Simulation summary

Q: What does r2SCAN on HSE06 geometries give for Zn on Si's site next to Zn on Si's site in diamond cubic Si (Fd-3m) (charge 0, spin 1, about D3d symmetry, nucleus: Si with 4 Si at 2.36 Å, 4.42 Å from the atom with the most spin, mean of 6 alike) (remark: the ground state is unsure; probably depends on the cell's size)?
A: The site spin magnetisation (Voronoi-cell integration) is 0.002 electrons.

Q: What does HSE06 give for a F–vacancy defect pair ($\mathrm{F_{C}}$–$\mathrm{V_{C}}$) in 4H-carborundum (P6$_3$mc) (4H polytype, charge +2, spin 1/2, on the quasi-cubic site of C and the quasi-cubic site of C, about C1 symmetry, nucleus: F with 2 Si at 1.88 to 1.90 Å, part of the defect, 3.73 Å from the atom with the most spin)?
A: The site spin magnetisation (Voronoi-cell integration) is -0.004 electrons.